crystal & space group & system & theory & remark & result \\
\hline
amorphous multicomponent oxide with In, Ga and Zn cations in a mole ratio of 1:1:2 & - & H atom (neighbours Zn at 1.63 Å (which has 3 O), In at 1.87 Å (5 O); nearest O at 2.48 and 2.49 Å) at interstitial H (charge -1; as H on metal; nearest metals Zn at 1.6 Å, In at 1.9 Å, Ga at 2.5 Å, Ga at 3.0 Å and Ga at 3.4 Å) & HSE06 on r2SCAN geometries & such values missed their lab check, which had only other elements; a learned potential made the glass; usually not the lowest form at this charge; includes a lasting rearrangement of the glass & ²H QCC (C_Q) 0.074 MHz; asymmetry parameter of the nuclear quadrupole interaction 0.25 \\
the reaction Al(CH3)3* + NiCl2* → Al(CH3)3Cl* + NiCl* on Ni(111) & - & - & harmonic transition-state theory on RPBE//rev-vdW-DF2 & a bond is so stretched that an adsorbate may be little more than its pieces; only an estimate, as no saddle converged & log10 of the reverse rate constant in s⁻¹ at 300 °C, per site at unit coverages 9.5 \\
O vacancy with added H near the interface of amorphous SiO$_2$ on monolayer MoS$_2$ & - & 1.8 Å deep in a-SiO$_2$, measured from interface 1 & TASK & one site in one model; one charge is only metastable; the passivant doesn't stay bonded at the defect; includes a wider rearrangement of the stack; the same calculation in HSE06 missed its lab check & energy separation from the monolayer MoS$_2$ VBM up to the (+2/+1) transition level -3.83 eV \\
transition state of the gas-phase ligand exchange PtH(CH3)(cod) + SiH4 → PtH2(cod) + SiH3CH3 & - & singlet path, step 1 of 2; cod: 1,5-cyclooctadiene & ωB97X-D3(BJ) & - & Si-C internuclear distance for the bond formed in going from reactants to products 3.05 Å; bond order (Mayer) of the Si–C bond formed on going from reactants to products 0.04 \\
amorphous Si$_3$N$_4$ with 4.3 × 10¹⁴ F/cm² and 4.3 × 10¹⁴ NH/cm² & - & etch step (*N)3SiF + FNO(g) → (*N)2SiF2 + *N(NO) (FNO breaking the Si-N back bond), 1.16 nm² slab cell, reaction at the Si with starting bonds of 1.58 Å to F and 1.73, 1.77 and 1.80 Å to N, of which the 1.77 Å one is cleaved & r2SCAN+rVV10 & one patch of a glass that a learned potential made; one site of one small amorphous model; the saddle may be that of another motion; the surface is metastable, as it has a lower form & ZPE(TS) − ZPE(adsorbed reactant) 0.00 eV; ZPE(TS) − ZPE(separated reactants) 0.03 eV \\
amorphous Ta$_2$O$_5$ with 4.7 OH groups/nm² & - & surface O atom (bonded to 2 Ta, and to Hf of the adsorbate; 1.9 Å below the adsorbate-free surface's top heavy atom) beside reacted Hf(NMe2)4 (turned into C8H26HfN4 (with H2 from the slab, on O)), areal coverage of 0.79 per square nanometer & r2SCAN ΔSCF on r2SCAN+rVV10 geometries & its lab check passed, but had no case like this; one small patch, and a learned potential made the glass; the surface is metastable, as it has a lower form; other products may be lower & BE(O 1s) relative to E$_{vac}$ of the surface prior to adsorption (single-line experimental calibration) 535.23 eV; O 1s binding energy shift relative to the substrate peak -0.01 eV; initial-state contribution to the substrate-referenced oxygen 1s binding-energy shift -0.08 eV; O 1s final-state shift vs. the substrate line 0.07 eV \\
ZnO & - & defect pair of a substitutional silver impurity at the zinc site and a zinc vacancy defect, charge -2, spin 1/2, about Cs symmetry, nucleus: Zn with 4 O at 1.89 to 1.99 Å, 3.19 Å from the atom with the most spin, mean of 2 alike & HSE06 & - & zinc-67 nuclear quadrupole coupling constant (NQCC) -11.8 MHz; nuclear quadrupole coupling asymmetry η 0.31; spin-up minus spin-down electron count in the atom's Voronoi cell 0.003 electrons; N$_s$↑ − N$_s$↓ in the atom's PAW sphere -0.002 electrons; local p-channel spin population (PAW-sphere projection) -0.002 electrons; d-orbital spin population in the atom's PAW sphere 0.006 electrons \\
Mo_i in amorphous GeSe & - & average of the lowest-energy sites of the cells & DD-PBE0 on r2SCAN geometries & not checked against measurements; a learned potential made the glass; charge or spin leaves the guest in some cells & (+4/+3) level relative to the valence band maximum 0.00 eV \\
reaction Ru(PhEt)(chd)* → Ru(chd)* + PhEt* on Ru(10-15) precovered with 1.2 PhEt per nm² & - & 1.69 nm² cell, PhEt: ethylbenzene, chd: 1,3-cyclohexadiene & harmonic transition-state theory on RPBE//rev-vdW-DF2 & the saddle has no imaginary mode on a rigid slab; may be too fast, as any rise to the separated fragments isn't counted & log10 of the reactive uptake coefficient at 300 °C, excluding site blocking by the layer 0.0 \\
β-Ga$_2$O$_3$ & C2/m & defect pair of a substitutional sulfur impurity at the oxygen site and an oxygen vacancy defect, 3-fold Ga-coordinated O site (mean distance 1.91 Å) and 4-fold Ga-coordinated O site (mean distance 2.01 Å), total magnetic moment 1 μB for q = +3 and 0 μB for q = +2 & HSE06 + one-dimensional multiphonon theory & one charge is never the lowest (negative U); the same atoms are lower as another defect; the pair isn't bound at some charges; from an extrapolated curve; other routes probably dominate; such values missed their lab check badly, and real capture can be far faster & electron-capture cross section of the +3 charge state at room temperature, direct multiphonon process 3.3e-23 cm²; electron-capture cross section of the +3 charge state at 450 K, direct multiphonon process 1e-21 cm²; electron capture coefficient C$_n$ at room temperature by direct multiphonon capture, initial charge state +3 7.3e-16 cm³/s; thermal activation energy of σ$_n$ near 300 K, electron capture at q = +3 0.20 eV \\
GaAs & - & defect pair of antisite arsenic on the gallium sublattice and a substitutional copper impurity at the gallium site, lowest-energy configuration for each charge state & DD-r2SCAN & - & relaxation volume ΔV$_{rel}$ of the -1 charge state, Fermi energy at the valence band edge 2.0 Å³; relaxation volume ΔV$_{rel}$ of the -1 charge state, Fermi energy at the conduction band edge -16.2 Å³; change in formation energy per unit tensile biaxial strain in the (001) plane for charge state -1 with the Fermi level at the valence band maximum -11 meV/%; minimum ∂E$_{form}$/∂ε over orientations, uniaxial tension along [110] with lateral relaxation, charge state -1, Fermi level at E$_v$ -15 meV/%; maximum strain derivative of the defect formation energy over orientations, uniaxial tension along [110], charge state -1, Fermi level at the VBM 3 meV/% \\
amorphous In-Ga oxide (In:Ga = 2:1) & - & Ga atom (bonded to 4 O; 2.84 Å from the defect) at an O vacancy holding two H (charge +2; as one H on metal and a hydroxyl; the missing O was bonded to 1 In and 2 Ga; nearest metals Ga at 1.8 Å, Ga at 2.0 Å, In at 2.6 Å, In at 3.3 Å and In at 3.3 Å) & LAK on r2SCAN geometries & such values missed their lab check; a learned potential made the glass; includes a lasting rearrangement of the glass & ⁷¹Ga NMR quadrupolar coupling parameter C_Q 14.8 MHz \\
amorphous In-Zn mixed oxide with a molar In-to-Zn ratio of 1:2 & - & In atom (bonded to 6 O at 2.11 to 2.40 Å), melt-quench model no. 4, without defects & LAK on r2SCAN geometries & such values missed their lab check, which had only other elements; a learned potential made the glass & ¹¹⁵In C_Q -188 MHz \\
Na_i in amorphous TiB$_2$ & - & geometry-optimized from the largest cavities, site average & RPBE on r2SCAN geometries & not checked against measurements; a learned potential made the glass; an estimate, as the glass settled further at some sites; the glass settled further at some sites & solution energy relative to bulk Na 1.43 eV \\
N ingress at the Al-terminated (110) face of Al$_3$Ti & - & most weakly bound N adatom at a coverage of 10.0 atoms/nm² (7 per cell), the rest remaining adsorbed, from its most stable surface site to its most stable subsurface site within 2.15 Å of the surface & r2SCAN+rVV10 on rescaled rev-vdW-DF2 geometries & not checked against measurements; the layer reconstructs the surface, and other reconstructions may be lower; metastable, as a structure with a displaced host atom lies over 1 eV lower; the highest saddle may be that of a move along the surface; the saddle leads to a state with a displaced host atom; not the effective barrier, as the route passes a lower minimum that would trap the atom & transition-state energy relative to the initial state, excluding zero-point energy 0.32 eV \\
oxygen vacancy near the a-HfO$_2$/a-SiO$_2$ interface (model 2) & - & 0.3 Å into the amorphous HfO2 from interface 1, total charge 0, reaction: the O vacancy + H2 → 2 H on its cations & r²SCAN & one path at one site in one model; the H2 is bound to the site; may include a change elsewhere in the stack; a doubtful saddle; no saddle lies above both ends; not checked against measurements & E$_a$,rev 1.30 eV \\
HfZrO4 & Pc & La on Hf's site next to a vacancy of O, polar orthorhombic phase, Hf and Zr in alternate (001) planes, charge 0, spin 1/2, on the O site with 2 Hf and 1 Zr at a mean 2.11 Å, about C1 symmetry, nucleus: La with 7 O at 2.30 to 2.82 Å, part of the defect, 3.7 Å from the atom with the most spin & r2SCAN on HSE06 geometries & - & spin-up minus spin-down electron count in the atom's Voronoi cell 0.195 electrons \\
bare (001)-oriented monoclinic ZrO$_2$ surface & - & ordered monolayer of the amine C12H27N (R-NH2 → RNH2*, R = dodecyl), 3.73 molecules/nm², 1 per cell & BEEF-vdW on rev-vdW-DF2 geometries & this kind of calculation missed its lab check; such changes were mostly too negative; the surface may rebuild to a lower form & Φ$_{coated}$ − Φ$_{uncoated}$ (step in E$_{vac}$ at zero band bending) -2.31 eV \\
TaSi$_2$ & P6$_2$22 & substitutional palladium impurity at the silicon site & optB86b-vdW on r2SCAN geometries & not checked against measurements & Pd impurity formation energy, referenced to bulk Pd and bulk Si 0.59 eV \\
amorphous Ga-Zn mixed oxide with a molar Ga-to-Zn ratio of 1:5 & - & O atom (bonded to 4 Zn; 2.65 Å from the defect) at interstitial H (charge -1; as H on metal; nearest metals Zn at 1.7 Å, Zn at 1.7 Å, Zn at 2.2 Å, Zn at 2.8 Å and Zn at 3.4 Å) & HSE06 on r2SCAN geometries & such values missed their lab check; a learned potential made the glass; usually not the lowest form at this charge & oxygen-17 quadrupolar coupling C_Q -2.09 MHz \\
amorphous multicomponent oxide with In, Ga and Zn cations in a mole ratio of 3:2:1 & - & O atom (neighbours Ga at 1.82 Å (which has 4 O), In at 2.11 Å (5 O), In at 2.12 Å (6 O); 2.75 Å from the defect) at an O vacancy (charge +2; the missing O was bonded to 1 In and 2 Ga; nearest metals In at 2.2 Å, Ga at 2.4 Å, Ga at 3.2 Å, In at 3.7 Å and Ga at 3.8 Å), broadening width 1 eV, energies corrected to reproduce the experimental peak in ZnO & LAK with a full core hole on r2SCAN geometries & not checked against measurements; a learned potential made the glass & O K-edge XANES peak height (absolute cross section, peak 1 of 3) 1.25 Mb; O K-edge XANES peak height (absolute cross section, 2nd of 3 peaks) 0.59 Mb; maximum cross-section of the 3rd of 3 peaks in the O K-edge absorption spectrum 0.38 Mb \\
a 4-layer stack of GaS in AbbA CaaC AbbA BccB stacking & - & sites lettered from the bottom, anions in capitals & rev-vdW-DF2 & not checked against measurements & valence band maximum with respect to the top-surface vacuum level -5.938 eV; conduction band edge E$_c$ relative to the vacuum level on the upper side -4.188 eV \\
reaction Ir(MeCp)(chd)* → Ir(MeCp)* + chd* on Ir(111) precovered with 1.2 (MeCp) per nm² & - & 1.61 nm² cell, chd: 1,3-cyclohexadiene & rev-vdW-DF2 & this method missed its lab check on clean surfaces' barriers; the path may rise further; only an estimate, as no saddle converged & transition-state energy relative to the adsorbed reactant 0.99 eV \\
m-HfO$_2$ & - & defect pair of a substitutional sulfur impurity at the oxygen site and a substitutional zirconium impurity at the hafnium site, charge -1, spin 1/2, on the O site with 3 Hf at a mean 2.08 Å, about C1 symmetry, nucleus: Zr with 6 O at 2.18 to 2.28 Å and 1 S at 2.40 Å, part of the defect and with the most spin & HSE06 & hardly checked against measurements for such a metal; the orbital term is left out, and may be large; the isotropic part lacks core polarization & anisotropic component (A∥ − A$_{iso}$)/2 of the ⁹¹Zr hyperfine tensor 12.8 MHz \\